First-principles data

ωB97M-V//ωB97X-D3(BJ) run on gas-phase dissociation ReO2(NMe2)⁻ → ReO2 + NMe2⁻ (remark: not checked against measurements) finished: reaction energy for dissociation at 0 K = 5.39 eV
rev-vdW-DF2 on r2SCAN+rVV10 geometries run on TiSi2O6 in non-crystalline form, reaction Ti-O + H2O → Ti-OH + H-O of one molecule with one Ti-O bond, one typical bond, r(Ti–O) = 1.81 Å, CN(attacked Ti) = 4 O, CN(leaving O) = 1 Si + 1 Ti, θ at O = 155° relative to the bond (remark: not checked against measurements; a learned potential made the glass; other bonds change too; the search is unsure in glasses with a metal) finished: reactant complex energy with respect to the isolated molecule and the empty glass = -0.41 eV
PBEsol on rescaled r2SCAN geometries (VASP) run on Ru (space group Fm-3m), interstitial fluorine at an intrinsic stacking fault on the (111) plane (remark: not checked against measurements) finished: segregation energy at the lowest-energy site in the fault (negative = bound) = 0.247 eV, segregation energy at the lowest-energy site near the fault (negative = bound) = -0.027 eV
r2SCAN+rVV10 run on substrate-free ultrathin HfO2 film (polar orthorhombic Pmn21 parent phase, (101) orientation, 6 cation layers), indexed on a 3.4 × 5.1 × 3.8 Å cell, 1×2 cell, with 1 × (O²⁻ added on the positive face and O²⁻ taken off on the negative face) per 52 Å² cell (remark: not checked against measurements; includes the effect of the field from its faces' net charge; it may have no barrier to the lower form; only metastable) finished: surface excess energy per unit area relative to the parent crystal, averaged over both sides = 2.196 J/m2, energy with respect to the bulk monoclinic (P21/c) phase = 707.0 meV per cation, energy relative to the most stable structure found for this film = 147 meV per cation
transition-state theory on rev-vdW-DF2//r2SCAN+rVV10 run on bare TiN(100) surface, bis(ethylcyclopentadienyl)ruthenium adsorbed on a full inhibitor layer of 1,3-dimethylimidazol-2-ylidene (bound by IMe → C5H7N2* + ½ H2; 3.4 per nm²), less one molecule per cell,, cell footprint 1.78 nm² (remark: not checked against measurements; with estimated vibrations) finished: molecular desorption activation energy from the local Arrhenius slope at 250 °C = 0.69 eV, 150 °C rate constant for desorption as the intact molecule, as log10(k/s⁻¹) = 10.0, 250 °C rate constant for desorption as the intact molecule, as log10(k/s⁻¹) = 11.6, 350 °C rate constant for desorption as the intact molecule, as log10(k/s⁻¹) = 12.7
PBEsol (partly with r2SCAN force constants) + T-matrix and Boltzmann transport run on zinc-blende BP, germanium incorporated on the boron sublattice (Ge_{B}), 1×10²⁰ cm⁻³ of defects in the +1 charge state, neglecting phonon-carrier scattering (remark: the same calculation in r2SCAN missed its lab check on dopants that give free carriers; from a small supercell, whose images affect the defect strongly) finished: κ_lat(200 K) = 272 W/(m·K), κ_lat(400 K) = 130 W/(m·K), κ_lat(600 K) = 91.5 W/(m·K)
HSE06 on r2SCAN geometries run on amorphous oxide with a metal composition of In:Ga:Zn = 2:1:1, O atom (of a hydroxyl; neighbours In at 2.22 Å (which has 5 O), In at 2.30 Å (6 O), In at 2.45 Å (6 O); H at 0.986 Å; 0.99 Å from the defect) at interstitial H (charge +1; as a hydroxyl; nearest metals In at 2.6 Å, Ga at 2.6 Å, In at 2.6 Å, Ga at 2.6 Å and In at 2.9 Å) (remark: such values missed their lab check; a learned potential made the glass; includes a lasting rearrangement of the glass; the sign means little, as η is near 1) finished: ¹⁷O NMR quadrupolar coupling parameter C_Q = 5.19 MHz, asymmetry parameter η of the electric field gradient tensor = 0.88
ωB97M-V//ωB97X-D3(BJ) run on vapor-phase elimination of atomic Br from InF2Br to give InF2 (remark: not checked against measurements) finished: bond strength (BDE, 0 K) = 3.07 eV
optB88-vdW//rev-vdW-DF2 run on ScCl3* → ScCl2* + Cl* on Sc-precovered Al/Sc-terminated Al3Sc(111) (10.3 Sc/nm²), 1.16 nm² of surface per periodic cell (remark: the same calculation in rev-vdW-DF2 missed its lab check on clean surfaces' barriers; it may split as it lands) finished: activation energy (Ea) relative to the adsorbed reactant state = 0.38 eV
ωB97M-V//PBE0-D3(BJ) run on gas-phase reaction GeH3(NEt2) → GeH2 + HNEt2 (remark: not checked against measurements) finished: enthalpy of activation, ΔH‡, at T = 298 K for one step = 214.8 kJ/mol, one-step activation free energy at 298 K and 1 bar = 215 kJ/mol, one-step activation free energy at 500 K and 1 bar = 215 kJ/mol, one-step activation free energy at 700 K and 1 bar = 215 kJ/mol
r2SCAN+rVV10 run on methylated amorphous SiO2 (a model of SiOCH), with 2.8 Si-CH3 and 1.4 OH per nm², reaction O-H* + HfCp(OMe)3 → O-Hf(OMe)3* + CpH (HfCp(OMe)3 = (cyclopentadienyl)trimethoxohafnium), 1.45 nm² cell (remark: not checked against measurements; one patch of a glass that a learned potential made; the slab may have a lower form) finished: reaction energy from the separated reactants to the adsorbed products = -0.67 eV, net reaction energy with reactants and products at infinite separation = -0.30 eV, ΔEr for non-interacting reactants going to non-interacting products, with the surface annealed = -0.60 eV, reaction energy for desorption of the gaseous product = 0.37 eV
DFT (PBEsol) run on Ruddlesden-Popper Sr2TiO4 with 2 Sr replaced by Ba per 4 formula units, lowest arrangement found, stress-free, space group Pmma, the ideal Ruddlesden-Popper cell's axes a ≤ b, single domain at 0 K and fixed strain (remark: the same calculation in r2SCAN+rVV10 missed its lab check) finished: ⟨εs⟩ = 102, εs along a = 142, εb(0) = 142, static permittivity εc = 21.4
BEEF-vdW on rescaled rev-vdW-DF2 geometries run on Si-terminated ZrSi2(021) slab with Sb substituted at one Si site 5.3 Å below the surface, axes c < a < b (remark: the same calculation in rev-vdW-DF2 missed its lab check on pure metals) finished: energy change on replacing one silicon atom with antimony drawn from gaseous SbH3 less 3/2 H2, the removed atom going to solid silicon = -0.74 eV
ωB97M-V without VV10//ωB97X-D3(BJ) run on gaseous NbF, name: niobium monofluoride (remark: not checked against measurements) finished: mean static electronic polarisability = 11.8 Å^3
harmonic free energies on r2SCAN+rVV10//rev-vdW-DF2 run on an adlayer of atomic I on Co/Si-terminated CoSi2(110), 1.21 nm² cell (remark: not checked against measurements; rough, and ignores reactions) finished: equilibrium surface coverage at 400 °C under 10 Pa of I2 = 6.6 per nm²
r2SCAN+rVV10 run on amorphous Si3N4, surface groups: 4.3 NH2/nm² + 4.3 NH/nm², reaction N-H* + SiMe3(OMe) → N-SiMe3* + MeOH (SiMe3(OMe) = methoxytrimethylsilane), cell footprint 1.16 nm² (remark: its edge-sharing tetrahedra may be unusually reactive; one patch of a glass that a learned potential made; the slab has a lower form) finished: d_Si-N (new bond, product state) = 1.74 angstrom
LAK + a wind-force scattering model run on Si2V (space group P6222), vacancy-mediated Si self-diffusion jump, jump distance 2.56 Å, fractional displacement (0.33, 0.65, 0) (remark: the same calculation in r2SCAN missed its lab check; the calculated sign isn't robust; its sign is often wrong in transition metals) finished: electron-wind parameter K = ρZ_wind for I ∥ jump vector, counted negative when the wind drives the atom along the electron flow = 16 uOhm cm
DFT (r2SCAN) run on diamond cubic Si (space group Fd-3m), interstitial C next to interstitial O, charge 0, Cs symmetry, local vibrational mode: the 4th highest of 5, mostly of atoms other than the defect's C and O finished: mode frequency (harmonic) = 589 cm⁻¹, ω_harm (¹⁶O→¹⁸O at defect O) = 586 cm⁻¹, harmonic wavenumber for ²⁸Si → ³⁰Si substitution at a site 1.78 Å from the C atom of the defect = 579 cm⁻¹
DFT (r2SCAN) run on peroxide O-O dimer (self-trapped holes, defect charge +2) in amorphous In-Ga-O (1:2 In:Ga), within a few Å of an O site at EV, initial d(O–Ga) = 1.84, 1.87, 1.89 Å (remark: a learned potential made the glass; not checked against measurements, and a related check on crystals missed; a single hole may be bound too weakly; one site in one model; the holes would rather be in the valence band) finished: effective U of the defect = -0.37 eV
BEEF-vdW on rescaled rev-vdW-DF2 geometries run on subsurface interstitial H under the Al/Rh-terminated RhAl(110) surface, the most weakly bound atom of an adsorbed layer of 10.6 H atoms/nm² (8 per cell), with the others left on the surface, most stable site 2.15 to 4.3 Å deep (remark: the same calculation in rev-vdW-DF2 missed its lab check on pure metals) finished: ΔE relative to on-surface H = 1.40 eV
scalar-relativistic r2SCAN run on Si–Te pair (neutral atoms, isolated), Si → Te (at rest), vs. E_lab, classical scattering on the repulsive part of V(r), lowest state found (remark: not checked against measurements) finished: Sn(E = 122 eV) = 150 eV Å², Sn(E = 366 eV) = 265 eV Å², Sn(E = 1220 eV) = 455 eV Å², Sn(E = 3660 eV) = 647 eV Å²
LAK on r2SCAN geometries run on amorphous InZnO_x (In/Zn = 1/3), Zn atom (bonded to 4 O; 3.98 Å from the defect) at interstitial H (charge -1; as H on metal; nearest metals Zn at 1.6 Å, Zn at 1.8 Å, Zn at 1.8 Å, Zn at 2.5 Å and Zn at 3.3 Å) (remark: such values missed their lab check; a learned potential made the glass; usually not the lowest form at this charge) finished: QCC C_Q for Zn-67 = 24.0 MHz
LAK run on interstitial N in a stack of monoclinic HfO2(010) sandwiched between Pt(111) electrodes, distance to the outermost electrode plane 1.2 Å, interface 1, sheet density 9.4×10¹³ cm⁻² (remark: one site in one model; run without spin; only its sign was checked against measurements) finished: change in electron barrier height, ΔΦB,n (positive = higher EWF) = 0.04 eV
rev-vdW-DF2 run on reaction (EtCp)* → cyclo[C(CHCH3)CHCHCHCH]* + H* on Ni-terminated δ-Ni2Si(100) (axes b < a < c) (remark: this method missed its lab check) finished: activation energy (Ea) relative to the adsorbed reactant state = 0.55 eV